Simulation summary

Within PBEsol ΔSCF on r²SCAN+rVV10 geometries, a surface Hf atom (bonded to 4 F and 4 O; 2.2 Å below the adsorbate-free surface's top heavy atom) beside intact adsorbed AsH3 on fluorinated monoclinic HfO2(-111) surface (18.3 F/nm²) (0.76 nm⁻² coverage) (remark: its lab check passed, but had no case like this; the surface is metastable, as it has a lower form; a bond of the surface opens; less sure for a transition metal in a compound) is found to have a ΔBE(Hf 4f7/2) vs. the substrate peak of 0.93 eV.